Calculated properties

SnGe2N4 in Fd-3m was studied in PET-MAD-S 1.6 (machine-learned potential), where its atomic volume equals 11.0 Å³ per atom.

Within r²SCAN, La1 Sb2 Ti1 in P4/nmm, tetragonal is found to have an atomic volume of 26.7 Å³ per atom.

Within PET-OMAD-S (machine-learned potential), Ge1 Pd1 Zr1 in Cmc21, orthorhombic is found to have an atomic volume of 17.3 Å³ per atom.

Within GFN1-xTB (tight binding), C1 Ge3 Si4 in P-4m2, tetragonal is found to have an atomic volume of 19.4 Å³ per atom.